DFT results

Within ωB97M-V/SMD//B3LYP-D4, aqueous H$_{3}$PO$_{4}$ cleaving the Si-O bond of Si((CH$_{2}$)$_{3}$NH$_{2}$)(OH)$_{2}$-OSiH$_{3}$ (low-k film or silane monolayer, cluster model) (3 extra explicit H2O, [etchant] = 1 M, associative pathway) (remark: this method missed its lab check; the change with temperature is unreliable) is found to have a Gibbs energy barrier at 80 °C (largest rise from the reactants or any minimum reached first) of 55.5 kJ/mol, a log10 of the Eyring rate per bond in s⁻¹ (80 °C, 1 mol/L of etchant) of 4.7, a Gibbs energy barrier at 160 °C (largest rise from the reactants or any minimum reached first) of 63.4 kJ/mol and a log10 of the Eyring rate per bond in s⁻¹ (160 °C, 1 mol/L of etchant) of 5.3. the aqueous oxidation of the Ge-Ge bond of GeH3-GeH3 (a cluster model of germanium) by H2O2 with F⁻ (concerted oxidation pathway, 3 extra explicit waters, 1 mol L⁻¹ pre-associated etchant) was studied in ωB97M-V/SMD//B3LYP-D4 (remark: this method missed its lab check; the change with temperature is unreliable; ωB97M-V's barriers for Ge and SiGe are far above those from measured etch rates), where its Gibbs energy barrier at 80 °C (largest rise from the reactants or any minimum reached first) equals 173.7 kJ/mol and its log10 of the Eyring rate per bond in s⁻¹ (80 °C, 1 mol/L of preassociated etchant) equals -12.8. Within ωB97M-V/SMD//B3LYP-D4, the acid attack by aqueous H$_{3}$O⁺ on Si(OH)$_{3}$-OH that hydrolyzes its Si-O bond (6 extra explicit H2O, [etchant] = 1 M, associative pathway) (remark: this method missed its lab check; the change with temperature is unreliable; probably too high, as the hydronium must stay beside the bond) is found to have a Gibbs energy barrier at 80 °C (largest rise from the reactants or any minimum reached first) of 72.6 kJ/mol, a log10 of the Eyring rate per bond in s⁻¹ (80 °C, 1 mol/L of etchant) of 2.1, a Gibbs energy barrier at 160 °C (largest rise from the reactants or any minimum reached first) of 89.3 kJ/mol and a log10 of the Eyring rate per bond in s⁻¹ (160 °C, 1 mol/L of etchant) of 2.2. Within ωB97M-V/SMD//B3LYP-D4, the aqueous cleavage of the Si-H bond of Si(CH3)3-H (a cluster model of hydrogen-rich SiC or SiCO) by F⁻ (3 extra explicit H2O, [etchant] = 1 M, associative pathway) (remark: this method missed its lab check; the change with temperature is unreliable) is found to have a Gibbs energy barrier at 80 °C (largest rise from the reactants or any minimum reached first) of 114.7 kJ/mol and a log10 of the Eyring rate per bond in s⁻¹ (80 °C, 1 mol/L of etchant) of -4.1.